DFT results

Calculations on NbOCl2 (C2/m) with r²SCAN+rVV10 yield a ΔE_hull of 0.0 meV per atom, a cohesive energy per atom of 5.19 eV/atom and a ρ of 3.73 g cm⁻³.

With r²SCAN, we obtain for Pd₈SiP₂ (C2/m) an absorptive part of the interband relative permittivity at 3 eV of 11 and an absorptive part of the interband relative permittivity at 5 eV of 7.3.

Calculations on CoGaRhS4 (P4122) with r²SCAN yield a magnetic moment per atom of 0.1 μ_B/atom.

With r²SCAN, we obtain for CeScSi3 (Cmcm) a Ce 5d PDOS per atom integrated over occupied states of 2.6, a Ce 5d-band center vs. E_F (occupied states) of -2.86 eV, a Ce 4f PDOS per atom integrated over occupied states of 1.1, a Ce 4f-band center vs. E_F (occupied states) of -0.50 eV, a Sc 3d PDOS per atom integrated over occupied states of 1.9 and a Sc 3d-band center vs. E_F (occupied states) of -1.83 eV.

With r²SCAN shifted to the HSE06 gap, we obtain for Li4Dy3BiS8 (R-3m) a long-wavelength refractive index of 2.47, an optical dielectric constant of 6.10, a n at 589 nm of 2.62, a Δn (long-wavelength limit) of 0.112, a 589 nm birefringence of 0.140 and an Abbe value of 13.

With r²SCAN, we obtain for Sc₂MnRh₅B₂ (P4/mbm) a stiffness coefficient c11 of 312 GPa, a stiffness coefficient c12 of 132 GPa, a stiffness coefficient c13 of 147 GPa, a stiffness coefficient c33 of 312 GPa, a stiffness coefficient c44 of 100 GPa and a stiffness coefficient c66 of 108 GPa.

Calculations on Tl₂CdCl₄ (Pbam) with r²SCAN+rVV10 yield an electron effective mass of 0.65 m_0.

Calculations on MgCu2Au8 (C2/m) with r²SCAN yield an atomic volume of 16 Å^3/atom.